First-principles data

Ga2Al3Sb5 [I-4m2], neutral vacant antimony site (Va_Sb) (next to 4 Ga), 30-atom supercell, referenced to the pure elements / hybrid DFT (HSE06) (remark: doubtful: it includes the strain energy of another functional's geometry) / formation enthalpy 3.4 eV
Ba5ZnIn2 [Pbam] / hybrid DFT (HSE06) (remark: doubtful: it includes the strain energy of another functional's geometry) / ΔEf -0.3 eV/atom
Co2Sn3 [P63/mmc] / DFT (r2SCAN) / density 8.587 g/cm³ / mean nearest-neighbor separation 2.551 Å / unit-cell edge length a 4.090 Å / c-axis lattice parameter 12.65 Å / mean Co–neighbor distance (8 nearest neighbors) 2.627 Å
Ga6AlN7 [Cm], neutral vacant nitrogen site (Va_N) (site 3 of 7), 28-atom supercell, referenced to the pure elements / r2SCAN+D3(BJ) / formation enthalpy 4.7 eV
Rb2BaCd2S4 [C2/m] / hybrid DFT (HSE06) / density 3.886 g/cm³ / mean nearest-neighbor separation 2.806 Å / unit-cell edge length a 16.92 Å / unit-cell edge length b 4.341 Å / c-axis lattice parameter 8.388 Å / cell angle beta (conventional cell) 113.5 degrees
MgIr3 [I4/mmm] / DFT (r2SCAN) / DOS within ~0.4 eV of EF 0.633 states/eV per atom
InGaSe3 [P21/m] / HSE06+D3(BJ) / calculated largest Eg near the Fermi energy 1.193 eV / calculated HOMO-LUMO energy gap ΔEHL 1.193 eV
Li2AlBSe4 [C2] / r2SCAN+rVV10 / calculated VBM–CBM gap 3.0 eV
MgPd2As [Cmcm] / CHGNet 0.3.0 (machine-learned potential) (remark: doubtful: it relaxed to a cell whose proportions differ from the given one's by over 8%) / mean atomic volume 17 A^3/atom
Mg4In4Sn (001) surface [I4/mmm], slab thickness = 8.8 Å / DFT (PBEsol) / vacuum work function 3.9 eV
ZrPtSe2Te2 [P-3m1], bismuth-on-platinum substitution (Bi_Pt), 1-in-4 replacement / r2SCAN+rVV10 / DOS within ~0.4 eV of EF 0.319 states/eV per atom
Mg3CdS4 [P-43m], tellurium-on-sulfur substitution (Te_S), 1-in-16 replacement / DFT (LDA) / calculated largest Eg near the Fermi energy 2.044 eV / calculated HOMO-LUMO energy gap ΔEHL 2.044 eV